Calculated properties

Hf3MnRu4 (P4/mmm) / DFT-r2SCAN / average Bader volume per Hf atom: 12.6 Å3 / average Bader volume per Mn atom: 11.4 Å3 / average Bader volume per Ru atom: 20.0 Å3
rhombohedral Ba₂NiRhGa₆ (R3̄m) / DFT-r2SCAN / mean Bader charge on barium atoms: 1.18 e / mean Bader charge on nickel atoms: -0.59 e / mean Bader charge on rhodium atoms: -1.03 e / mean Bader charge on gallium atoms: -0.12 e
orthorhombic Y₂Ag₃Zn (Fmmm) / DFT-r2SCAN / unscreened Drude plasma energy: 4.67 eV / unscreened plasma energy (minimum over polarisation directions): 4.03 eV / lowest plasmon frequency: 11.74 eV / plasmonic figure of merit −ε′/ε″ at 633 nm: 1.3 / solar absorptance α_s (opaque): 29 % / T_vis of a 10 nm film: 44 %
LaMg6Zn2 (P4/mmm) / DFT-r2SCAN / electric field gradient V_zz at La: 8.05 ×10²¹ V/m² / (V_xx − V_yy)/V_zz at the La site: 0.00 / La quadrupolar coupling constant C_Q (absolute value): 40.1 MHz / frequency of the uppermost La NQR line: 8.59 MHz / electric field gradient V_zz at Zn: 1.44 ×10²¹ V/m² / (V_xx − V_yy)/V_zz at the Zn site: 0.00